First-principles data

Al0.6875Ga0.3125As/MgS on Ge(110) was studied in HSE06 + spin-orbit coupling (remark: this method failed a lab check: barrier for electrons), where its conduction band lineup (MgS measured from Al<sub>0.6875</sub>Ga<sub>0.3125</sub>As) equals 0.102 eV.
AlP0.0625Sb0.9375/GaP0.125Sb0.875 on GaSb(001) was studied in HSE06 + spin-orbit coupling, where its conduction band lineup (GaP<sub>0.125</sub>Sb<sub>0.875</sub> measured from AlP<sub>0.0625</sub>Sb<sub>0.9375</sub>) equals -0.519 eV, its valence band lineup (AlP<sub>0.0625</sub>Sb<sub>0.9375</sub> measured from GaP<sub>0.125</sub>Sb<sub>0.875</sub>) equals -0.477 eV, its theoretical E<sub>g</sub>(AlP<sub>0.0625</sub>Sb<sub>0.9375</sub>) equals 1.491 eV and its theoretical E<sub>g</sub>(GaP<sub>0.125</sub>Sb<sub>0.875</sub>) equals 0.495 eV.
Within a dielectric-dependent hybrid + spin-orbit coupling, an YGa<sub>x</sub>Lu<sub>1−x</sub>O<sub>3</sub> (x = 0.75)/PbTiO<sub>3</sub> heterostructure, coherently strained to (001)-oriented YGa<sub>0.75</sub>Lu<sub>0.25</sub>O<sub>3</sub> (remark: this method failed a lab check: barrier for electrons) is found to have a conduction band lineup (PbTiO<sub>3</sub> measured from YGa<sub>0.75</sub>Lu<sub>0.25</sub>O<sub>3</sub>) of -2.623 eV.
Within HSE06 + spin-orbit coupling, an Al<sub>x</sub>Ga<sub>1−x</sub>N (x = 0.4375)/AlN heterostructure, coherently strained to (0001)-oriented AlN is found to have a conduction band lineup (AlN measured from Al<sub>0.4375</sub>Ga<sub>0.5625</sub>N) of 0.896 eV, a theoretical E<sub>g</sub>(Al<sub>0.4375</sub>Ga<sub>0.5625</sub>N) of 4.265 eV and a theoretical E<sub>g</sub>(AlN) of 5.636 eV.
Within HSE06 + spin-orbit coupling, an Al<sub>x</sub>Ga<sub>1−x</sub>Sb (x = 0.875)/In<sub>x</sub>Ga<sub>1−x</sub>As (x = 0.8125) heterostructure, coherently strained to (001)-oriented GaSb is found to have a conduction band lineup (In<sub>0.8125</sub>Ga<sub>0.1875</sub>As measured from Al<sub>0.875</sub>Ga<sub>0.125</sub>Sb) of -1.340 eV, a valence band lineup (Al<sub>0.875</sub>Ga<sub>0.125</sub>Sb measured from In<sub>0.8125</sub>Ga<sub>0.1875</sub>As) of 0.168 eV, a theoretical E<sub>g</sub>(Al<sub>0.875</sub>Ga<sub>0.125</sub>Sb) of 1.394 eV and a theoretical E<sub>g</sub>(In<sub>0.8125</sub>Ga<sub>0.1875</sub>As) of 0.221 eV.
an AlAs<sub>1−x</sub>P<sub>x</sub> (x = 0.1875)/GaAs heterostructure, coherently strained to (110)-oriented GaAs was studied in HSE06 + spin-orbit coupling, where its conduction band lineup (GaAs measured from AlAs<sub>0.8125</sub>P<sub>0.1875</sub>) equals -0.028 eV, its valence band lineup (AlAs<sub>0.8125</sub>P<sub>0.1875</sub> measured from GaAs) equals -0.654 eV, its theoretical E<sub>g</sub>(AlAs<sub>0.8125</sub>P<sub>0.1875</sub>) equals 1.986 eV and its theoretical E<sub>g</sub>(GaAs) equals 1.304 eV.
an AlP/In<sub>x</sub>Ga<sub>1−x</sub>P (x = 0.0625) heterostructure, coherently strained to (001)-oriented GaP was studied in HSE06 + spin-orbit coupling, where its conduction band lineup (In<sub>0.0625</sub>Ga<sub>0.9375</sub>P measured from AlP) equals 0.586 eV, its valence band lineup (AlP measured from In<sub>0.0625</sub>Ga<sub>0.9375</sub>P) equals -0.630 eV, its theoretical E<sub>g</sub>(AlP) equals 2.204 eV and its theoretical E<sub>g</sub>(In<sub>0.0625</sub>Ga<sub>0.9375</sub>P) equals 2.161 eV.
Within HSE06 + spin-orbit coupling, a Si<sub>1−x</sub>Sn<sub>x</sub> (x = 0.125)/Si<sub>1−x</sub>Ge<sub>x</sub> (x = 0.875) heterostructure, coherently strained to (001)-oriented Si<sub>0.25</sub>Ge<sub>0.75</sub> is found to have a conduction band lineup (Si<sub>0.125</sub>Ge<sub>0.875</sub> measured from Si<sub>0.875</sub>Sn<sub>0.125</sub>) of 0.470 eV, a valence band lineup (Si<sub>0.875</sub>Sn<sub>0.125</sub> measured from Si<sub>0.125</sub>Ge<sub>0.875</sub>) of -0.382 eV, a theoretical E<sub>g</sub>(Si<sub>0.875</sub>Sn<sub>0.125</sub>) of 0.768 eV and a theoretical E<sub>g</sub>(Si<sub>0.125</sub>Ge<sub>0.875</sub>) of 0.856 eV.